Calculated properties

Crystal, Symmetry, Theory, Formation energy referenced to the Pmm2 phases of GaIn3As4 and GaIn3Sb4 [meV atom⁻¹]
As2 Ga1 In3 Sb2, Pmm2, PET-OMat-S+D3(BJ) (machine-learned potential), 16.26